Calculations on AlGa3N2Sb2 in Cm (at a pressure of 4.5 GPa) with PBEsol yield a maximum distance from Al to its first-shell neighbors of 1.917 Å and a dilatation ΔV/V of -8.293 %. With PBEsol, we obtain for the bismuth iron aluminum oxide Bi2FeAlO6 in C2/m (at a pressure of 8 GPa) a maximum distance from Al to its first-shell neighbors of 1.874 Å and a dilatation ΔV/V of -4.619 %. Calculations on TaCoAl2 intermetallic in Fmmm with PBEsol yield a maximum distance from Al to its first-shell neighbors of 2.755 Å. With PBE, we obtain for the gallium aluminum indium oxide GaAl2InO6 in Cm (ε_biax = -1% in the (001) plane) a maximum distance from Al to its first-shell neighbors of 2.043 Å and an ε_⊥ (normal to the (001) plane) of 0.818 %. Calculations on kappa-Al2O3 (ε_biax = -2.4% in the (010) plane) with r2SCAN yield a maximum distance from Al to its first-shell neighbors of 2.239 Å and an ε_⊥ (normal to the (010) plane) of 2.046 %. Calculations on ordered Ga1.5Al0.5O3 in Cm (at a pressure of 8 GPa) with PBE yield a maximum distance from Al to its first-shell neighbors of 1.797 Å and a dilatation ΔV/V of -4.471 %. With PBE, we obtain for In2AlN3 in Cmc21 a maximum distance from Al to its first-shell neighbors of 1.971 Å. Calculations on the aluminum zirconium oxide Al2Zr2O7 in C2/m (at a pressure of 8 GPa) with r2SCAN yield a maximum distance from Al to its first-shell neighbors of 1.811 Å and a dilatation ΔV/V of -7.090 %. With r2SCAN+D3(BJ), we obtain for AlB7N8 in Fmm2 (at 1 GPa) a maximum distance from Al to its first-shell neighbors of 1.649 Å and a dilatation ΔV/V of -2.531 %. Calculations on AlB2N3 in Amm2 with rev-vdW-DF2 yield a maximum distance from Al to its first-shell neighbors of 1.811 Å. With PBEsol, we obtain for GaAl2 in C2/c (at 12 GPa) a maximum distance from Al to its first-shell neighbors of 2.781 Å and a dilatation ΔV/V of -11.45 %. Calculations on the copper aluminum selenide CuAlSe2 in Amm2 (ε_biax = +1% in the (001) plane) with rev-vdW-DF2 yield a maximum distance from Al to its first-shell neighbors of 2.633 Å and an ε_⊥ (normal to the (001) plane) of -0.589 %. Calculations on ordered In0.75Al0.25P in Cm (uniaxial strain ε = -0.8% along [001]) with r2SCAN yield a maximum distance from Al to its first-shell neighbors of 2.423 Å and an average strain perpendicular to the loading direction of 0.215 %. Calculations on Ga7AlP3As5 in Pm (ε_biax = +1% in the (001) plane) with PBEsol yield a maximum distance from Al to its first-shell neighbors of 2.456 Å and an ε_⊥ (normal to the (001) plane) of -0.462 %. Calculations on eta2-AlCu in C2/m (ε_biax = +2.4% in the (001) plane) with LDA yield a maximum distance from Al to its first-shell neighbors of 2.965 Å and an ε_⊥ (normal to the (001) plane) of -1.732 %. Calculations on CoCuAl5 in Cm (-1% biaxial strain in the (010) plane) with PBEsol yield a maximum distance from Al to its first-shell neighbors of 2.969 Å and an ε_⊥ (normal to the (010) plane) of 1.212 %.